Computed values

Task: estimate the HSE06 result for a chromium-for-silicon substitution in zinc-blende SiGe (No. 216) (an ordered alloy, charge -1, spin 3/2, about C3v symmetry, nucleus: Si with 4 Ge at 2.40 Å, 7.85 Å from the atom with the most spin, mean of 6 alike) (remark: may be spin-contaminated).
Answer: integrated spin magnetization in the atom's Voronoi volume -0.009 electrons, net s-electron spin within the atom's projector augmented-wave sphere -0.001 electrons and p-orbital spin population in the atom's PAW sphere -0.004 electrons

Task: estimate the r2SCAN on HSE06 geometries result for a manganese-for-lanthanum substitution in hexagonal La2O3 (No. 164) (charge +1, spin 3/2, about Cs symmetry, nucleus: La with 7 O at 2.37 to 2.70 Å, 3.91 Å from the atom with the most spin, mean of 2 alike) (remark: this charge is never the stable one).
Answer: integrated spin magnetization in the atom's Voronoi volume 0.004 electrons

Q: What does HSE06 give for a gallium–tungsten defect pair (Ga_Hf–W_Hf) in HfZrO4 (No. 7) (polar orthorhombic phase, Hf and Zr in alternate (001) planes, charge 0, spin 1/2, about C1 symmetry, nucleus: W with 7 O at 1.89 to 2.28 Å, part of the defect and with the most spin)?
A: The integrated spin magnetization in the atom's Voronoi volume is 0.755 electrons, the net s-electron spin within the atom's projector augmented-wave sphere is 0.042 electrons, the p-orbital spin population in the atom's PAW sphere is 0.003 electrons and the d-orbital spin population in the atom's PAW sphere is 0.737 electrons.

Task: estimate the r2SCAN on HSE06 geometries result for a phosphorus–silicon defect pair (P_In–Si_In) in InP (charge +2, spin 1/2, about Cs symmetry, nucleus: In with 4 P at 2.54 to 2.62 Å, 2.62 Å from the atom with the most spin, mean of 2 alike).
Answer: integrated spin magnetization in the atom's Voronoi volume 0.002 electrons